Calculated properties

(101) surface of α-cristobalite SiO2 with 4.9 Q³ silanols/nm², band of the Si-O stretch of OH bonded to Si (mixed with the bend of OH bonded to Si; motion of the slab's own bonds; 10 modes per cell) at the reacting site before the step O-H* + RuCpEt(CO)2 → O-Ru(C5H5)(CO)2* + C2H6, cell area 1.6 nm² / GGA-PBEsol / mean length of the stretching bonds: 1.642 Å
F occupying the oxygen site in amorphous 1:3:2 In-Ga-Zn oxide, for EF at the conduction band minimum and ½F2 and ½O2 reservoirs, at the oxygen site formerly bound to gallium at 1.84 and 1.85 Å and zinc at 1.99 Å / HSE06 (relaxed in HSE06) (remark: a learned potential made the glass; not checked against measurements; one site in one model; it settled at another place or with other bonds) / formation energy (charge +1): -0.35 eV
wurtzite AlN co-doped with Mg (8.33% of cation sites) and Ti (8.33% of cation sites), (0001) layer under equibiaxial strain of -2%, one Al40Mg4Ti4N48 special quasi-random cell, domain-wall-free polarity inversion through the h-BN-like layered structure / r²SCAN+rVV10 / volume per cation site (at the transition state): 18.60 Å³ / c/a ratio (at the transition state): 1.465 / calculated band gap (at the transition state): 1.40 eV
Ti on W's site in free-standing monolayer WS2 (2H) under 2% biaxial tension / HSE06 hybrid DFT (remark: not checked against measurements) / formation energy when neutral (from hcp Ti and bcc W): -0.62 eV
W2C (space group #162), W-site Na, chemical-potential range limited by precipitation of the pure elements or by vacancies forming spontaneously, without other compounds as competing phases / PBEsol on r²SCAN geometries (remark: not checked against measurements) / solution energy (W-rich, Na from bulk Na): 2.05 eV / solution energy (C-rich, Na from bulk Na): 1.95 eV
amorphous mixed oxide of indium, gallium and zinc in the atomic proportions 3:2:1, Ga atom (bonded to 4 O; 2.40 Å from the defect) at an O vacancy holding two H (charge +2; as one H on metal and a hydroxyl; the missing O was bonded to 1 In, 1 Ga and 1 Zn; nearest metals Zn at 1.9 Å, Ga at 1.9 Å, In at 2.3 Å, Ga at 3.3 Å and In at 3.7 Å) / r2SCAN meta-GGA (remark: not checked against measurements; a learned potential made the glass; without the cell's charged background, about 0.2 eV higher per unit of positive charge; with the core hole its sign may differ) / initial-state Ga 1s binding-energy shift (relative to its element's mean in the defect-free film): 0.49 eV / initial-state Ga 1s binding-energy shift (relative to the same atom without the defect): 0.21 eV
WN (space group #221), interstitial vanadium diffusion / RPBE on r²SCAN geometries (remark: not checked against measurements; a lower path may be missing) / migration barrier (in all three dimensions): 6.25 eV / solution energy at the highest saddle (against bulk V): 4.99 eV
vertical heterostructure of one ZrSe2 monolayer on one polar α-In2Se3-type Al2Se3 monolayer, (1×1) on (1×1), polar sheet strained to be commensurate, on flipping its out-of-plane polarisation from away to towards ZrSe2 / optB86b-vdW (remark: not checked against measurements; rough, as the gap is nearly or fully closed; sensitive to the choice of valence shells) / change in energy: 0.17 meV/Å²
the reaction Ir(CH2CHCH2)(CO)3* → Ir(CH2CHCH2)(CO)2* + CO* on Ir(211) precovered with 7.7 NH per nm², 1.82 nm² cell / r²SCAN+rVV10//rev-vdW-DF2 (remark: the same calculation in rev-vdW-DF2 missed its lab check on clean surfaces' barriers) / energy of the transition state relative to the gas-phase reactant: -3.79 eV
dissociation of adsorbed Co(PF3) into Co* and PF3* on Co/Si-terminated CoSi2(110) / optB88-vdW//rev-vdW-DF2 (remark: this method puts whole depositions too far uphill) / reaction energy (each species adsorbed separately): -0.24 eV
c-BAs, interstitial H atom, total magnetic moment 1 μB for q = 0 and 0 μB for q = -1, metastable configuration at q = 0 / r2SCAN meta-GGA (remark: from an extrapolated curve; such values missed their lab check) / relaxation energy (charge 0, from the geometry of charge -1): 0.21 eV / Huang Rhys factor (charge 0, from the geometry of charge -1): 7.5
aqueous-phase rupture of the Si-H bond of the Si model SiH(SiH3)2-H by OH⁻ accompanied by N(CH3)4⁺, associative mechanism, 3 additional explicit waters, preformed etchant complex at 1 mol/L / ωB97M-V/SMD//B3LYP-D4 (remark: this method missed its lab check; rough, as its top isn't a saddle) / log10 of the Eyring rate per bond in s⁻¹ (25 °C, 1 mol/L of preassociated etchant): 1.2
dissociation of adsorbed HCHO into adsorbed CH2 and O on Rh(100) / optB88-vdW//rev-vdW-DF2 (remark: the same calculation in rev-vdW-DF2 missed its lab check) / activation barrier from the adsorbed reactant: 1.03 eV / energy of the transition state relative to the gas-phase reactant: -0.40 eV
ZnTe (space group F-43m), C on Zn's site, neutral, 1e20 defects/cm³ / PBEsol (partly with r²SCAN force constants) + T-matrix and Boltzmann transport (remark: the same calculation in r2SCAN missed its lab check; from a small supercell, whose images affect the defect strongly) / mean phonon-defect scattering rate from the force-constant change alone (0.5 THz): 0.32 ns⁻¹ / mean phonon-defect scattering rate from the force-constant change alone (1 THz): 12 ns⁻¹ / mean phonon-defect scattering rate from the force-constant change alone (1.5 THz): 35 ns⁻¹ / mean phonon-defect scattering rate from the force-constant change alone (2 THz): 24 ns⁻¹
monoclinic ZrO2 (space group #14), Zr-site Ni, total magnetic moment 2 μB for q = +2 and 1 μB for q = +1, metastable configuration at q = +1 / HSE06 hybrid DFT (remark: the same atoms are lower as another defect) / mass-weighted displacement ΔQ between the charge states (+2/+1): 2.37 amu^½ Å / largest displacement of an atom between the charge states (+2/+1): 0.16 Å
GaP, pair made of Ga-site Cd and the P vacancy, charge +1, spin 1/2, about Cs symmetry, nucleus: P with 4 Ga at 2.36 to 2.37 Å, 5.8 Å from the atom with the most spin, mean of 2 alike / r²SCAN on HSE06 geometries (remark: this charge is never the stable one) / net spin on the atom (in its Voronoi cell): 0.006 electrons